First-principles data

crystal  functional  remark  log10 of the rate constant of the forward reaction in s⁻¹ at 200 °C  log10 of the rate constant of the forward reaction in s⁻¹ at 300 °C  log10 of the rate constant of the forward reaction in s⁻¹ at 400 °C  log10 k<sub>b</sub> (s⁻¹ per site, unit coverages) at 300 °C  log10 γ at 300 °C, γ = reaction probability per gas-surface collision
reaction Al(N(CH3)2)(CH3)2* → Al(N(CH3)2)(CH3)* + CH3* on Al-terminated D023-ZrAl3(110)  harmonic transition-state theory on RPBE//rev-vdW-DF2  no saddle, as the path falls straight to the products  13.0  13.1  13.1  8.9  -0.4